* cobalt germanide (Co3Ge2) (P-6m2, no. 187): r2SCAN+rVV10 computed band gap 0.0 eV
* iridium rhodium oxide (IrRhO4) (Cmmm, no. 65): RPBE volume 11 Å^3/atom
* AsIn3P2(010) slab (Imm2, no. 44), 18.9-Å-thick slab: r2SCAN ionisation energy 5.2 eV
* W2S3Se (P3m1), neutral O interstitial, 24-atom cell, from the pure elements: PBE (remark: doubtful: it includes the strain energy of another functional's geometry) E_f 1.1 eV
* titanium tantalum silicide (TiTaSi4) (Amm2, no. 38): PBEsol cell parameter a 3.574 Å, lattice parameter b 3.528 Å, cell length c 13.55 Å
* hafnium zinc oxide (HfZnO3) (R32, no. 155), neutral F interstitial (F_i), 40 atoms/cell: LDA (remark: doubtful: the moment doesn't fit the electron count, so bands are partly filled on this k-mesh) computed largest energy gap near the Fermi level 3.597 eV, computed occupied-unoccupied gap 0.000 eV
* 3R-niobium diselenide (R3m, no. 160), ultrathin sheet, number of layers: 3: LDA computed band gap 0.0 eV [experiment: bulk NbSe2 (P63/mmc): band gap 0 eV (a metal, no gap)]
* tungsten molybdenum selenide (WMoSe4) (Pmma, no. 51), ultrathin sheet, number of layers: 2: r2SCAN+rVV10 cleaving energy 0.4 J/m²
* potassium lanthanum molybdenum oxide (KLaMoO4) (P4/nmm, no. 129): PBEsol cell parameter a 3.973 Å, cell length c 12.86 Å
* cerium nickel arsenide (CeNiAs) (P63/mmc, no. 194), (11-20) slab, 6.1-Å-thick slab: PBEsol largest local spin magnetic moment μ_spin 0.713 Bohr magnetons
* Y-Pt-Cd compound YPtCd (I4mm, no. 107), (110) slab, 10.3-Å-thick slab: PBEsol specific surface energy 1.0 J/m²
* rhombohedral sodium niobate (R3c, no. 161): HSE06 computed band gap 4.2 eV [experiment: NaNbO3 (Pbcm): band gap 3.4 eV (approximate typical value)]